Simulation summary

The reaction O-H* + TiCp2Cl2 → O-Ti(C5H5)2Cl* + HCl (first ligand exchange) on hydroxylated anatase TiO2(001), with 4.7 terminal OH per nm² (1.28 nm² cell) was studied in r2SCAN+rVV10, where its new Ti-O bond length in the product equals 1.88 angstrom.

Within r2SCAN+rVV10, the reaction TiCl4 → TiCl3* + Cl* (dissociative adsorption) on bare monoclinic WO3(001) (1.08 nm² cell) is found to have a new Ti-O bond length in the product of 1.78 angstrom and a new Cl-W bond length in the product of 2.41 angstrom.